## Tm2Rh3Al9 (space group Cmcm)
r²SCAN results
ΔHf: -0.89 eV atom⁻¹

## copper tantalum telluride(100) slab (space group #215)
the study of adsorption in HSE06 (starting from r2SCAN's structures) results
remark: at this coverage
H adsorption energy (HSE06): 0.93 eV

## SnZnDy (space group #194)
r2SCAN+rVV10 results
elongation of the Wulff polyhedron: 1
Wulff shape flatness: 1.122
average surface energy γ_avg of the Wulff particle: 1.33 J m-2
energy of formation of a 5 nm nanocrystal: -0.473 eV atom⁻¹
Wulff shape sphericity Ψ: 0.95

## Zn8Ni4Na(110) slab (space group #139), NM calculation
r²SCAN results
specific surface energy: 1.34 J m-2

## Nb4SiC2(130) slab (space group #63)
r²SCAN results
specific surface energy: 1.94 J m-2

## Li3CuNb8O22 (space group P1), (010) surface
r²SCAN results
specific surface energy: 0.90 J m-2

## RhRu4FeTi2B2 (space group #127)
r²SCAN results
net spin moment: 0.00 μB/atom
experiment: saturation moment per atom = 0.06 μB (5 K, at 7 T)

## BeZnSe2 (space group #122)
r²SCAN results
remark: no self-trapped carrier was found
stabilisation energy of the self-trapped hole relative to the delocalised hole: 0.00 eV

## SnZrCu2 (space group #194), interstitial S (S_{i})
r²SCAN results
remark: with the framework broken
S binding energy (one added atom): -0.06 eV

## Ag8Cd3Ge4WTe12Se4 (space group Cm)
r2SCAN+rVV10 results
ΔHf: -0.11 eV atom⁻¹

## Zr4O (space group #221)
r²SCAN results
cell volume per atom: 18.8 Å³/atom

## Co5SiB2(114) slab (space group #140)
r²SCAN results
specific surface energy: 2.44 J m-2